Calculations on a C atom (in a molecule with no bond to the surface; bonded to H, O and C) of intact adsorbed benzaldehyde on (101)-oriented α-cristobalite SiO2 with surface concentrations of 2.4 × 10¹⁴ OSi(CH3)3/cm² and 2.4 × 10¹⁴ OH/cm² (coverage = 0.61/nm2) with HSE06 ΔSCF on r2SCAN+rVV10 geometries (remark: its lab check passed, but had no case like this; one of several forms of this termination; at best metastable, as a reacted form is lower; less sure, as electrons probably drifted into a level that the hole pulls down) yield a core-level C 1s binding energy (from the vacuum level of the adsorbate-free surface, calibrated to one measured line) of 292.61 eV.
With HSE06 ΔSCF on r2SCAN+rVV10 geometries, we obtain for a C atom (bonded to 2 O and C) of intact adsorbed CF3COOH on fluorinated monoclinic HfO2(-111), with 18.3 F per nm² (coverage 0.76 per nm²) (remark: its lab check passed, but had no case like this; the surface is metastable, as it has a lower form; a bond of the surface opens; less sure, as electrons probably drifted into a level that the hole pulls down) a core-level C 1s binding energy (from the vacuum level of the adsorbate-free surface, calibrated to one measured line) of 297.08 eV.